First-principles data

At the HSE06 level, a Tc substitutional on Al in corundum (alumina) (charge +1, spin 3/2, about C3 symmetry, nucleus: O with 3 Al at 1.88 to 2.05 Å and 1 Tc at 2.00 Å, 2.0 Å from the atom with the most spin, mean of 3 alike) shows a ¹⁷O isotropic hyperfine coupling constant of -1.02 MHz, an anisotropic part b of the ¹⁷O hyperfine interaction (A∥ = a_iso + 2b) of 2.07 MHz, an e²qQ/h for ¹⁷O of 2.79 MHz, a nuclear quadrupole coupling asymmetry η of 0.63, a Voronoi spin population of the atom of 0.065 electrons and a l = 1 component of the spin population in the atom's PAW sphere of 0.028 electrons.